| crystal | space group | case | functional | remark | result |
|---|---|---|---|---|---|
| tetragonal Ti2Si | I4/mcm | - | r2SCAN | - | near-Fermi-level density of states (DOS, window half-width ≈ 0.4 eV) 0.562 states/eV per atom |
| triclinic K2Sn2Se5S | P1 | - | PBEsol | without LO-TO splitting | maximum zone-center phonon frequency (no LO-TO splitting) 331 cm^-1 |
| monoclinic ordered Sr0.5Ca0.5Se2 | C2 | - | HSE06 | - | mixing energy relative to SrSe2 and CaSe2 in the C2/c structure 2.259 meV atom⁻¹ |
| tetragonal Mg2NbPd3 | P4/mmm | - | HSE06 | - | volume per atom 16 Å³ per atom |
| rhombohedral ordered Cd0.75Zn0.25Se | R3m | - | HSE06 | - | frequency of the lowest Γ-point optical mode (negative values denote imaginary frequencies) 30.50 cm^-1 |
| tetragonal ordered Hg0.2Zn0.8Te | I-4m2 | - | HSE06 | - | frequency of the lowest Γ-point optical mode (negative values denote imaginary frequencies) 27.70 cm^-1 |
| delafossite PdCoO2 | R-3m | under 5 GPa pressure | HISS | - | near-Fermi-level density of states (DOS, window half-width ≈ 0.2 eV) 0.066 states/eV per atom |
| TiMo3 | Immm | - | r2SCAN | - | a 3.159 Å; lattice parameter b 4.414 Å; c 8.957 Å; mass density 8.927 g/cm^3; mean NN distance 2.697 Å; closest interatomic contact involving molybdenum 2.691 Å |
| tetragonal LaRu2SiGeN | I4mm | - | PBEsol+DMFT | - | max. long-lived d moment (PM state) 0.081 Bohr magnetons; largest equal-time local magnetic moment of any d shell 1.441 Bohr magnetons; mass enhancement m*/m 1.132 |
| Hf2SiGeO8 | C222 | - | SevenNet-l3i5+D3(BJ) (machine-learned potential) | - | frequency of the lowest Γ-point optical mode (negative values denote imaginary frequencies) 70.09 cm^-1 |
| MgCd3SeTe3 | R3m | - | r2SCAN+SOC | doubtful: it includes the strain energy of another functional's geometry | E_form -0.7 eV per atom |
| tetragonal Co2HfSi2 | I4/mmm | (100)-plane biaxial strain: +1.5% | HSE06 | - | volume per atom 13 Å³ per atom |